Within r²SCAN, a neutral H interstitial in Ba3AlSn2O9 (P-3m1) (30-atom cell) is found to have a density of states within about 0.4 eV of the Fermi level of 0.422 states/eV per atom.

Ag2 Ga1 La3 Ni1 Sn2 (Amm2) was studied in PBEsol, where its formation energy equals -0.56 eV/atom.